Computed values

Compound, Space group, Case, Functional, Remark, Result
tetragonal Hf9TiIn2, "P4/mmm, no. 123", -, mBEEF, -, DOS near EF (about ±0.4 eV) 1.031 states/eV per atom
Rb4SSe, P4/mmm, -, PET-OMat-S+D3(BJ) (machine-learned potential), -, Voigt–Reuss–Hill shear modulus 6.72 GPa; Young's modulus (Voigt–Reuss–Hill average) 17.71 GPa; elastic constant C11 24.36 GPa; elastic constant C12 13.65 GPa; elastic constant C13 10.31 GPa; elastic constant C33 27.74 GPa
cubic RuFeAl2 (110) surface, "Fm-3m, no. 225", 8.3 Å thick, r²SCAN, doubtful, electron work function 4.72 eV
orthorhombic Ga2Al3As3Sb2 (100) surface, "Imm2, no. 44", 8.3 Å thick, HSE06, -, electron affinity (EA) 3.92 eV
tetragonal zircon bismuth vanadate, "I41/amd, no. 141", "erbium on the bismuth site (Er(Bi)), site fraction 1/6", HSE06, -, calculated energy separation between the highest filled and lowest empty states 3.302 eV; total magnetic moment per cell 3 μB; max. atomic spin moment ms 2.956 μB
tetragonal Rb2MgMnF6, "P4/mmm, no. 123", "neutral missing rubidium atom (V(Rb)), supercell of 30 atoms", PBEsol, not the ground state, total magnetic moment per cell 14 μB; max. atomic spin moment ms 4.122 μB
rhombohedral Ga3Al2N2As3 (11-20) surface, "R3m, no. 160", 7.3 Å thick, HSE06, -, ionization energy 5.52 eV
monoclinic Y2Mn2Ga2B, "C2/m, no. 12", -, r²SCAN, -, incompressibility 117 GPa
hexagonal Ti2CuAl3 (10-10) surface, "P63/mmc, no. 194", 4.4 Å thick, r2SCAN+D3(BJ), -, DOS near EF (about ±0.2 eV) 0.798 states/eV per atom; spin polarisation in the vicinity of the Fermi level 0.28 %; max. atomic spin moment ms 0.866 μB
hexagonal Ta2PdAl3 (10-10) surface, "P63/mmc, no. 194", 8.9 Å thick, PET-OMAD-S (machine-learned potential), -, E_surf 2.21 J/m2
Mg3Y3PtSi2, P-62m, "neutral Y-on-Mg antisite, 27-atom cell", rev-vdW-DF2, -, DOS near EF (about ±0.4 eV) 0.400 states/eV per atom
tetragonal Zr2PdAl (110) surface, "P4/mmm, no. 123", 6.4 Å thick, HSE06, doubtful: it includes the strain energy of another functional's geometry, E_surf 1.62 J/m2
Ni5Ga2Si, I4/mmm, "(100) surface, 7.3 Å film", PBEsol, -, electron work function 4.83 eV
tetragonal BaY4In5 (110) surface, "P4/mmm, no. 123", 8.0 Å thick, r²SCAN, -, DOS near EF (about ±0.2 eV) 0.825 states/eV per atom
tetragonal TaAsO5 (100) surface, "P4/n, no. 85", 16.6 Å thick, PBEsol, -, electron affinity (EA) 5.25 eV
tetragonal VCo4Al5 (110) surface, "P4/mmm, no. 123", 4.0 Å thick, HSE06, -, calculated bandgap energy 0.00 eV
Sn2GeSe3, P3m1, "(11-20) surface, 6.2 Å film", HSE06, -, E_surf 0.29 J/m2
Ca3MnN3, Cmcm, "C substituting for N (5-fold site), 1 in 12", TASK, -, total magnetic moment per cell 1 μB; max. atomic spin moment ms 2.143 μB
HgZn4S2Te3, R3m, "(11-20) surface, 6.2 Å film", r²SCAN, -, E_surf 0.21 J/m2
monoclinic CrMnSe4, "P2/m, no. 10", -, r²SCAN, -, magnetization M 0.89 μ_B/atom
Ca2AsH, Cmcm, -, HSE06, -, calculated widest DOS gap near the Fermi level EF 1.781 eV; calculated energy separation between the highest filled and lowest empty states 1.781 eV
orthorhombic Zr2SSe3, "Pmn21, no. 31", "nanosheet, 4L", rev-vdW-DF2, doubtful, electron affinity (EA) 5.44 eV
tetragonal PtCu (001) surface, "I41/amd, no. 141", 20.9 Å thick, PBEsol, -, electron work function 5.48 eV
Fe5O8, -, "(110) film, about 10 Å thick, with Se for the outermost O", PBEsol, -, ⟨dNN⟩ 1.910 Å; thickness excluding van der Waals radii 10.09 Å; separation between a replacement atom and the closest atom in the rest of the thin film 2.309 Å